Simulation summary

manganese distannide (MnSn2) in I4/mcm, (101) surface, 6.2 Å film | PBEsol | workfunction 4.30 eV
Zn2Ti3O8 in R-3m | r2SCAN | atomic volume 11.2 Å^3/atom
Li4Zn4As3P in P-43m | PBE+D3 | theoretical maximum gap around the Fermi energy 0.970 eV | theoretical energy separation between the highest filled and lowest empty states 0.970 eV
Be2YN2Br in P-6m2, Se substituting for Br, 1 in 4 | PBE | ΔE_sub 0.59 eV